[GGA-PBEsol] EuNiSn₃ in No. 107, +1.6% biaxial strain in the (001) plane, other dimensions held: DOS near E_F (about ±0.2 eV) = 0.663 states/eV per atom, near-E_F spin polarization = 45.35 %, maximum local spin moment = 6.572 Bohr magnetons, strain energy = 5.455 meV atom⁻¹, mean in-plane stress (negative in compression) = 2.404 GPa